formula  case  method  remark  result
α-cristobalite SiO₂(101) with 4.9 Q³ silanols/nm²  C atom (in C7H12NOZr; bonded to 3 H and N; one of 2 alike) of the adsorbed product of the step O-Zr(C5H5)(NMe2)2* + H2O → O-Zr(C5H5)(NMe2)(OH)* + HNMe2 (earlier: ZrCp(NMe2)3 binds at O-H and loses NMe2 as HNMe2), 0.61 nm⁻² coverage  r2SCAN ΔSCF on r2SCAN+rVV10 geometries  its lab check passed, but had no case like this; the product may have lower forms  E_B(C 1s) (adsorbate-free surface E_vac = 0, calibrated to one experimental line) 291.07 eV
bare amorphous InGaZnO4  Si atom (bonded to 2 H and 2 Cl) of intact adsorbed SiH2Cl2, coverage 0.86 per nm²  r2SCAN ΔSCF on r2SCAN+rVV10 geometries  not checked against measurements; one small patch, and a learned potential made the glass; at best metastable, as a reacted form is lower  Si 2p3/2 CLS (reference: Si bonded to 2 H and 2 Cl in SiH₂Cl₂ gas) 0.10 eV; initial-state Si 2p3/2 binding-energy shift vs. Si bound to 2 H and 2 Cl in SiH₂Cl₂(g) 1.34 eV; Si 2p3/2 binding energy shift due to final-state effects (reference: Si attached to 2 H and 2 Cl in an isolated SiH₂Cl₂ molecule) -1.24 eV